Simulation summary

When the complex formed by an interstitial H atom and a Sc dopant on an Al site (H_i–Sc_Al) in AlN (charge 0, spin 1/2, about Cs symmetry, nucleus: Al with 4 N at 1.88 to 1.90 Å, 3.95 Å from the atom with the most spin, mean of 2 alike) is calculated with r2SCAN on HSE06 geometries (remark: this charge is never the stable one), the ²⁷Al quadrupolar coupling constant is 1.64 MHz and the atomic spin population (Voronoi partitioning) is 0.012 electrons.
We ran DD-PBE0 on HSE06 geometries on a Re dopant on an Al site (Re_Al) in sapphire (Al2O3) (charge +2, spin 1, about C1 symmetry, nucleus: Al with 6 O at 1.84 to 1.96 Å, 3.33 Å from the atom with the most spin, the lower in axial coupling's size of 2 such) and found that its ²⁷Al quadrupolar coupling constant is -1.65 MHz and its atomic spin population (Voronoi partitioning) is 0.005 electrons.